Computed values

luzonite-type InGa3P4 (P-43m); GFN1-xTB (tight binding); enthalpy of mixing ΔH_mix from the F-43m end members InP and GaP -97.55 meV per atom
In3GaP4 (P-43m); SCAN; enthalpy of mixing ΔH_mix from the F-43m end members InP and GaP 20.13 meV per atom